When a loss peak (mostly the Si-H stretch of SiH bonded to three Si) in the infrared difference spectrum (after less before, reacting groups only, field normal to the surface, 20 cm-1 line width) of the step SiH2Cl2(g) → SiHCl2* + H* (at two bonded surface atoms (bare Ge and bare Ge)) on otherwise H-covered Si(110) (1.3 nm² cell) is calculated with r²SCAN+rVV10 (remark: the product may have lower forms), the harmonic wavenumber is 2140 cm⁻¹.
When substitutional strontium on the hafnium site paired with substitutional carbon on the oxygen site in monoclinic hafnium oxide [#14] (charge +4, at a 3-fold site of O, C1 symmetry, local vibrational mode: the 3rd highest of 4, mostly of atoms other than the defect's C) is calculated with PBEsol at r²SCAN's lattice (remark: its lab check passed, but had no case like this), the harmonic wavenumber is 1065 cm⁻¹.
We ran PBEsol at r²SCAN's lattice on hydrogen in an interstitial position paired with a native carbon interstitial in 4H-silicon carbide [#186] (4H polytype, charge 0, Cs symmetry, local vibrational mode: the highest of 7, mainly a stretch of C-H) and found that its harmonic wavenumber is 2769 cm⁻¹.
We ran r²SCAN+rVV10 on the band of the symmetric Si-Cl stretch of Cl bonded to Si (mixed with the skeletal bend at SiH bonded to two Cl and O; one mode per cell) at the reacting site after the step O-H* + SiHCl3 → O-SiHCl2* + HCl on amorphous SiO2 with 4.1 OH per nm² (1.5 nm² cell) (remark: such values missed their lab check in r2SCAN+rVV10; one small patch, and a learned potential made the glass; the product may have lower forms; less sure, as it couples to atoms that were held) and found that its harmonic wavenumber is 504 cm⁻¹ and its harmonic vibrational frequency upon H-to-D isotopic substitution is 496 cm⁻¹.
We ran GGA-PBEsol on the band of the N-H stretch of weakly hydrogen-bonded NH bonded to two Si (2 modes per cell) at the reacting site before the step N-H* + Si(nPr)Cl3 → N-Si(nPr)Cl2* + HCl on β-Si$_3$N$_4$(0001) with 6.0 NH$_2$/nm² and 6.0 NH/nm² (in-plane cell area of 1.5 nm²) (remark: such values missed their lab check in r2SCAN+rVV10) and found that its intensity-weighted band centre (harmonic) is 3162 cm⁻¹.
We ran RPBE at r²SCAN's lattice on interstitial H next to interstitial O in InGaZnO4 [P2/m] (Ga and Zn ordered in rows, charge +1, C1 symmetry, local vibrational mode: the 3rd highest of 4, shared by the defect's O and H) (remark: its lab check passed, but had no case like this) and found that its harmonic wavenumber is 954 cm⁻¹.
We ran RPBE at r²SCAN's lattice on substitutional carbon on the oxygen site paired with substitutional carbon on the aluminum site in alpha-alumina (charge -1, C1 symmetry, local vibrational mode: the 3rd highest of 3) (remark: its lab check passed, but had no case like this; may lie within the host's longitudinal optical band) and found that its harmonic wavenumber is 905 cm⁻¹.